Simulation summary

missing O atom with S added, near the boundary of amorphous SiO2 on amorphous InGaZnO4, 0.3 Å into the amorphous SiO2 from interface 1 by HSE06 hybrid DFT (remark: one site in one model; the passivant doesn't stay bonded at the defect; includes a wider rearrangement of the stack; its depth differs with its charge; this method missed its lab check) -> thermodynamic transition level ε(+4/+2) relative to the valence band maximum of amorphous InGaZnO4 1.20 eV
nitrogen on the oxygen site near the interface of a-Al2O3 on a-InGaZnO4, 6.6 Å into the amorphous InGaZnO4 from interface 2, at a site bonded to 2 Ga + 1 In + 1 Zn by HSE06 hybrid DFT (remark: one site in one model; one charge is only metastable; the glass itself may hold the carrier; includes a wider rearrangement of the stack; not converged with the cell's size; an unsure charge correction; this method missed its lab check) -> thermodynamic transition level ε(+4/+3) relative to the valence band maximum of amorphous InGaZnO4 2.74 eV, E_CBM(a-InGaZnO4) − ε(+4/+3) -0.12 eV, thermodynamic transition level ε(+4/+3) relative to the valence band maximum of amorphous Al2O3 2.68 eV, E_CBM(a-Al2O3) − ε(+4/+3) 2.76 eV
interstitial oxygen near the interface between amorphous HfO2 and the underlying amorphous InGaZnO4, 1.6 Å into the amorphous InGaZnO4 from interface 1, bonded to 1 In + 1 O + 1 Zn at charge 0, bonded to 1 Hf + 1 In + 1 Zn at charge -2 by HISS (remark: one site in one model; a metastable level in HSE06; includes a wider rearrangement of the stack; not converged with the cell's size; the same calculation in HSE06 missed its lab check) -> thermodynamic transition level ε(-1/-2) relative to the valence band maximum of amorphous InGaZnO4 1.76 eV